crystal; space group; functional; D(EF) [per eV per atom]
Sr2Cu4AlSi; P-3m1, No. 164; DFT (r2SCAN); 0.34